With r2SCAN+rVV10, we obtain for the ligand transfer F* + CCl4 → Cl* + CFCl3, which hands Cl to a top Hf atom (originally bonded to 6 F) on HfF4(100) (1.52 nm² cell) (remark: not checked against measurements) an adsorption energy before reaction (negative if bound) of -0.48 eV, a reaction energy (from the separated reactants to the separated products) of -0.02 eV, a reaction energy (from the separated reactants to the adsorbed products, before desorption) of -0.22 eV and a desorption energy of the gaseous product of 0.20 eV. Calculations on gaseous Mo(C2Me2)(CO)4 (name: (2-butyne)tetracarbonylmolybdenum) with G0W0@ωB97X-D3(BJ)//ωB97X-D3(BJ) (remark: not checked against measurements) yield a binding energy of occupied level 7 (counted from the highest, with levels of like energy grouped) of 14.4 eV, a binding energy of occupied level 8 (counted from the highest, with levels of like energy grouped) of 14.6 eV, a binding energy of occupied level 9 (counted from the highest, with levels of like energy grouped) of 14.8 eV, a binding energy of occupied level 10 (counted from the highest, with levels of like energy grouped) of 15.0 eV, a binding energy of occupied level 11 (counted from the highest, with levels of like energy grouped) of 15.0 eV and a binding energy of occupied level 12 (counted from the highest, with levels of like energy grouped) of 15.2 eV. Calculations on an ordered monolayer of the phosphonic acid C12H11O3P (R-PO(OH)2 → RPO3H* + H*, R = biphenyl-4-yl, H* on a surface anion) on clean GaN(10-10) surface with rev-vdW-DF2 (remark: this kind of calculation missed its lab check; at one density or more, protons moved, so the layer isn't quite the equation's product) yield a packing density with the lowest energy per molecule (out of 2.43, 3.04 and 4.06) of 3.04 molecules/nm². Calculations on an ordered alloy with In on 1 of 16 Ru sites in Ru in P63/mmc (neutral Ru15In cell of symmetry P-6m2, in tension along [0001], other stresses relaxed) with DFT-r2SCAN (remark: run without spin, though a magnetic state lies lower at the highest stress) yield a true tensile stress (at 1% tensile strain) of 4.59 GPa, a true tensile stress (at 2.5% tensile strain) of 11.0 GPa, a true tensile stress (at 5% tensile strain) of 20.1 GPa, a true tensile stress (at 7.5% tensile strain) of 26.6 GPa, a true tensile stress (at 10% tensile strain) of 29.3 GPa and a true tensile stress (at 12.5% tensile strain) of 29.9 GPa. Calculations on the Mg_Si-Ti_Si complex in 4H-silicon carbide (on the hexagonal site of Si and the quasi-cubic site of Si, net spin 3 μB at charge +1 and 2 μB at charge 0) with HISS (remark: the spin is unsure; the pair isn't bound at some charges; such values missed their lab check) yield a vertical emission energy if radiative (electron capture at charge +1) of 2.91 eV and a vertical photoionization energy (hole release from charge +1) of 0.77 eV. Calculations on a short-circuited TiN(111)/Hf0.5Zr0.5O2(001)/TiN(111) capacitor with a polar Pca2_1 film and Ti-terminated electrodes (8 cation planes thick, ordered alloy, rock-salt TiN strained to fit the film, abrupt single-domain model, polarization counted from cubic fluorite, with Al in place of the metal of the electrode's first plane at its top interface, at the bottom electrode) with PBEsol with a finer k-mesh on r2SCAN+rVV10 geometries (remark: the same calculation in r2SCAN+rVV10 missed its lab check; electrons in the film probably pin an interface's barrier; includes any change in the interface's bonding) yield a change in the electron barrier on polarization switching (pointing away from the electrode minus toward it) of 0.49 eV. Calculations on the reaction RhCl3* → RhCl2* + Cl* on Si-terminated MnP-type RhSi(011) (axes b < a < c) precovered with 15.2 H per nm² (1.58 nm² cell) with harmonic transition-state theory on RPBE//rev-vdW-DF2 (remark: the saddle has no imaginary mode on a rigid slab; may be too fast, as any rise to the separated fragments isn't counted) yield a log10 of the reaction probability per collision from the gas (300 °C, if the layer doesn't block it) of 0.0. With DD-r2SCAN, we obtain for Hf on Al's site next to Hf on Al's site in theta-Al2O3 in C2/m (in its lowest form at each charge) (remark: the supercell may bias an open shell's anisotropy; not checked against measurements) a slope of the formation energy with tensile biaxial strain in the (001) plane (charge +1, Fermi level at the valence band top) of -403 meV/% and a slope of the formation energy with tensile strain under uniaxial stress along [100] (charge +1, Fermi level at the valence band top) of -105 meV/%.